Simulation summary

[RPBE on rescaled r2SCAN geometries] IrSi (Pnma), V_Ir–Cl complex, Cl next to 4 Si and 1 Ir (remark: not checked against measurements; the small cell strains the interstitial, raising its energy): binding energy E_b between the vacancy and the Cl interstitial (zero-point vibrations omitted, positive if binding is favourable) = 3.21 eV, trapping energy of interstitial chlorine at the vacancy (positive if trapping is favourable, including r2SCAN zero-point energy) = 3.22 eV